Simulation summary

We ran r2SCAN meta-GGA on Y6Se3S2 in C2/m and found that its absorption of a small sphere in water (400 to 700 nm) is 40 μm²/μm³ and its absorption of a small sphere in water (700 to 1350 nm) is 6.5 μm²/μm³.
We ran r2SCAN meta-GGA on SrMgIr2Ga2 in P-3m1 and found that its absorption of a small sphere in water (400 to 700 nm) is 22 μm²/μm³ and its absorption of a small sphere in water (700 to 1350 nm) is 4.5 μm²/μm³.
We ran r2SCAN meta-GGA on La2ZnAl in Pmm2 and found that its absorption of a small sphere in water (400 to 700 nm) is 14 μm²/μm³ and its absorption of a small sphere in water (700 to 1350 nm) is 3.7 μm²/μm³.
When TaV8W3 in P3m1 is calculated with r2SCAN meta-GGA, the absorption of a small sphere in water (400 to 700 nm) is 8.5 μm²/μm³ and the absorption of a small sphere in water (700 to 1350 nm) is 2.9 μm²/μm³.
We ran r2SCAN meta-GGA on Nb3Rh4In in Pmma and found that its absorption of a small sphere in water (400 to 700 nm) is 11 μm²/μm³ and its absorption of a small sphere in water (700 to 1350 nm) is 3.8 μm²/μm³.
We ran r2SCAN meta-GGA on Ca3Rh4In4 in I-43m and found that its absorption of a small sphere in water (400 to 700 nm) is 25 μm²/μm³ and its absorption of a small sphere in water (700 to 1350 nm) is 5.6 μm²/μm³.
We ran r2SCAN+rVV10 on InTa2Se4 in Imm2 and found that its absorption of a small sphere in water (400 to 700 nm) is 8.1 μm²/μm³ and its absorption of a small sphere in water (700 to 1350 nm) is 3.5 μm²/μm³.
When La2Zn3In5 in Ibam is calculated with r2SCAN meta-GGA, the absorption of a small sphere in water (400 to 700 nm) is 12 μm²/μm³ and the absorption of a small sphere in water (700 to 1350 nm) is 4.2 μm²/μm³.
When HfMn2Ge2 in I4/mmm is calculated with r2SCAN meta-GGA, the absorption of a small sphere in water (400 to 700 nm) is 16 μm²/μm³ and the absorption of a small sphere in water (700 to 1350 nm) is 6.0 μm²/μm³.
We ran r2SCAN meta-GGA on Sr2PdCu2 in C2/c and found that its absorption of a small sphere in water (400 to 700 nm) is 26 μm²/μm³ and its absorption of a small sphere in water (700 to 1350 nm) is 8.1 μm²/μm³.
When Ca2NiO4 in I4/mmm is calculated with r2SCAN+U, the absorption of a small sphere in water (400 to 700 nm) is 23 μm²/μm³ and the absorption of a small sphere in water (700 to 1350 nm) is 19 μm²/μm³.
We ran r2SCAN meta-GGA on Mg3PdIn in C2/m and found that its absorption of a small sphere in water (400 to 700 nm) is 13 μm²/μm³ and its absorption of a small sphere in water (700 to 1350 nm) is 4.5 μm²/μm³.